Lu2IrNi3 (space group R-3m) by HSE06 => elastic constant C33 232.2 GPa, elastic constant C44 50.10 GPa, Poisson's ratio (Hill average) 0.348, longitudinal speed of sound in a polycrystal 4.150 km/s, transverse speed of sound in a polycrystal 2.004 km/s, elastic Debye temperature 270.5 K
Au6TaNbS8 (space group P-4m2) by PBEsol => elastic constant C33 87.83 GPa, elastic constant C44 15.45 GPa, highest zone-centre vibration of the computed cell 380.7 cm⁻¹, Poisson's ratio (Hill average) 0.282, longitudinal speed of sound in a polycrystal 3.156 km/s, transverse speed of sound in a polycrystal 1.737 km/s
Pt2CuAl3 (space group P-3m1) by PBEsol => elastic constant C33 300.1 GPa, elastic constant C44 51.60 GPa, Poisson's ratio (Hill average) 0.358, longitudinal speed of sound in a polycrystal 4.836 km/s, transverse speed of sound in a polycrystal 2.273 km/s, elastic Debye temperature 317.1 K
CaNiPdSi2 (space group I-4m2) by HSE06 => elastic constant C33 179.7 GPa, elastic constant C44 57.47 GPa, Poisson's ratio (Hill average) 0.315, longitudinal speed of sound in a polycrystal 5.749 km/s, transverse speed of sound in a polycrystal 2.989 km/s, elastic Debye temperature 392.6 K
Ta2CSb (space group P6_3/mmc) by PBEsol => elastic constant C33 316.1 GPa, elastic constant C44 118.4 GPa, Poisson's ratio (Hill average) 0.305, longitudinal speed of sound in a polycrystal 4.834 km/s, transverse speed of sound in a polycrystal 2.562 km/s, elastic Debye temperature 342.4 K
Ir4SeS3F4 (space group R3m) by rVV10 => elastic constant C33 51.22 GPa, elastic constant C44 9.02 GPa, highest zone-centre vibration of the computed cell 430.5 cm⁻¹, energy of mixing from IrSF and IrSeF in the R3m structure 0.102 meV/atom, Poisson's ratio (Hill average) 0.312
Pb4Si3C (space group P3m1) by PBEsol => elastic constant C33 107.2 GPa, elastic constant C44 20.93 GPa, Poisson's ratio (Hill average) 0.294, longitudinal speed of sound in a polycrystal 3.437 km/s, transverse speed of sound in a polycrystal 1.856 km/s, elastic Debye temperature 206.4 K
YHfGe (space group P4/nmm) by PBEsol => elastic constant C33 184.2 GPa, elastic constant C44 49.70 GPa, Poisson's ratio (Hill average) 0.280, longitudinal speed of sound in a polycrystal 4.278 km/s, transverse speed of sound in a polycrystal 2.365 km/s, elastic Debye temperature 279.5 K
IrGaO4 (space group I4_1md) by PBEsol => elastic constant C33 457.0 GPa, elastic constant C44 108.2 GPa, Poisson's ratio (Hill average) 0.319, longitudinal speed of sound in a polycrystal 6.513 km/s, transverse speed of sound in a polycrystal 3.361 km/s, elastic Debye temperature 515.4 K
V3Mo2 (space group I4/mmm) by PBEsol => elastic constant C33 381.2 GPa, elastic constant C44 32.83 GPa, Drude plasma energy (mean over directions) 7.115 eV, Drude plasma energy (in the basal plane) 7.448 eV, Drude plasma energy (along c) 6.398 eV, resistivity times mean free path, ρλ (mean over directions) 5.663 10⁻¹⁶ Ω m²
KNaBa2Br6 (space group R3) by PBEsol => elastic constant C33 15.75 GPa, elastic constant C44 5.82 GPa, Poisson's ratio (Hill average) 0.358, longitudinal speed of sound in a polycrystal 2.431 km/s, transverse speed of sound in a polycrystal 1.143 km/s, elastic Debye temperature 113.7 K
MoSi3C4 (space group P3m1) by PBEsol => elastic constant C33 511.8 GPa, elastic constant C44 108.4 GPa, Poisson's ratio (Hill average) 0.238, longitudinal speed of sound in a polycrystal 9.767 km/s, transverse speed of sound in a polycrystal 5.724 km/s, elastic Debye temperature 852.1 K
LiMgTeI (space group R3m) by PBEsol => elastic constant C33 33.16 GPa, elastic constant C44 5.96 GPa, Poisson's ratio (Hill average) 0.353, longitudinal speed of sound in a polycrystal 3.062 km/s, transverse speed of sound in a polycrystal 1.458 km/s, elastic Debye temperature 152.6 K
TiNb2N3 (space group P6_3mc) by PBEsol => elastic constant C33 445.9 GPa, elastic constant C44 29.47 GPa, Poisson's ratio (Hill average) 0.430, longitudinal speed of sound in a polycrystal 6.676 km/s, transverse speed of sound in a polycrystal 2.346 km/s, elastic Debye temperature 342.1 K
Hf3S3SeTe2 (space group P31m) by rVV10 => elastic constant C33 38.93 GPa, elastic constant C44 9.61 GPa, Poisson's ratio (Hill average) 0.239
W2Nb2CN (space group P3m1) by HSE06 => elastic constant C33 508.0 GPa, elastic constant C44 131.9 GPa, Poisson's ratio (Hill average) 0.285, longitudinal speed of sound in a polycrystal 6.278 km/s, transverse speed of sound in a polycrystal 3.440 km/s, elastic Debye temperature 486.2 K
SrPt3In2 (space group P6/mmm) by rev-vdW-DF2 => elastic constant C33 246.6 GPa, elastic constant C44 48.07 GPa, Poisson's ratio (Hill average) 0.295, longitudinal speed of sound in a polycrystal 3.951 km/s, transverse speed of sound in a polycrystal 2.131 km/s, elastic Debye temperature 255.5 K
MgSnSe2 (space group R-3m) by r2SCAN => elastic constant C33 97.90 GPa, elastic constant C44 38.43 GPa, Poisson's ratio (Hill average) 0.275, longitudinal speed of sound in a polycrystal 4.434 km/s, transverse speed of sound in a polycrystal 2.471 km/s, elastic Debye temperature 283.4 K
SrLaAg2Sn2 (space group P-3m1) by HSE06 => elastic constant C33 48.15 GPa, elastic constant C44 25.81 GPa, Poisson's ratio (Hill average) 0.250, longitudinal speed of sound in a polycrystal 3.541 km/s, transverse speed of sound in a polycrystal 2.044 km/s, elastic Debye temperature 222.8 K
CuZr2As3 (space group P-4m2) by PBEsol => elastic constant C33 195.9 GPa, elastic constant C44 30.69 GPa, Poisson's ratio (Hill average) 0.316, longitudinal speed of sound in a polycrystal 5.162 km/s, transverse speed of sound in a polycrystal 2.676 km/s, elastic Debye temperature 341.2 K
AgZn2GaO4 (space group I-42m) by PBEsol => elastic constant C33 138.3 GPa, elastic constant C44 23.59 GPa, Poisson's ratio (Hill average) 0.420, longitudinal speed of sound in a polycrystal 5.179 km/s, transverse speed of sound in a polycrystal 1.923 km/s, elastic Debye temperature 279.9 K
Y2HfNbSi2 (space group P-4m2) by PBEsol => elastic constant C33 191.2 GPa, elastic constant C44 56.82 GPa, Drude plasma energy (mean over directions) 2.684 eV, Drude plasma energy (in the basal plane) 2.904 eV, Drude plasma energy (along c) 2.179 eV, resistivity times mean free path, ρλ (mean over directions) 21.72 10⁻¹⁶ Ω m²
Pd6InSb (space group P-6m2) by PBEsol => elastic constant C33 283.6 GPa, elastic constant C44 29.58 GPa, Poisson's ratio (Hill average) 0.376, longitudinal speed of sound in a polycrystal 4.561 km/s, transverse speed of sound in a polycrystal 2.037 km/s, elastic Debye temperature 273.3 K
CdHgZn6Se8 (space group P3m1) by PBEsol => elastic constant C33 114.6 GPa, elastic constant C44 19.01 GPa, Poisson's ratio (Hill average) 0.330, longitudinal speed of sound in a polycrystal 3.950 km/s, transverse speed of sound in a polycrystal 1.992 km/s, elastic Debye temperature 231.2 K